Simulation summary

NiPbF6 in R-3, no. 148 by DFT-r2SCAN => max. atomic spin moment m_s 1.745 μ_B